Computed values

Compound; Space group; Theory; Result
AgCo₂Zr₆; Immm, #71; r²SCAN; "mean Bader basin volume (Zr) 18.4 Å³; mean Bader basin volume (Co) 20.3 Å³; mean Bader basin volume (Ag) 26.7 Å³"
C₅H₈N₄O; P2₁/c, #14; r2SCAN+rVV10; "mean Bader basin volume (C) 8.8 Å³; mean Bader basin volume (H) 4.0 Å³; mean Bader basin volume (O) 15.7 Å³; mean Bader basin volume (N) 18.4 Å³"
La2SiP4; P21/m; r²SCAN; "mean Bader basin volume (La) 21.3 Å³; mean Bader basin volume (Si) 9.0 Å³; mean Bader basin volume (P) 27.4 Å³"
ScZr; Pnma, #62; r²SCAN; "mean Bader basin volume (Sc) 14.8 Å³; mean Bader basin volume (Zr) 33.0 Å³"
Ti3Bi; Cmcm; r²SCAN; "mean Bader basin volume (Ti) 14.9 Å³; mean Bader basin volume (Bi) 30.4 Å³"
AgAlMg₂; Cmcm, #63; r²SCAN; "mean Bader basin volume (Mg) 7.1 Å³; mean Bader basin volume (Ag) 37.5 Å³; mean Bader basin volume (Al) 23.8 Å³"
Pt₂SrZn; R-3m, #166; r²SCAN; "mean Bader basin volume (Sr) 17.2 Å³; mean Bader basin volume (Pt) 22.8 Å³; mean Bader basin volume (Zn) 13.0 Å³"
Mn₂Ni₉Ta; P4/mmm, #123; r²SCAN; "mean Bader basin volume (Ta) 12.2 Å³; mean Bader basin volume (Mn) 10.2 Å³; mean Bader basin volume (Ni) 11.7 Å³"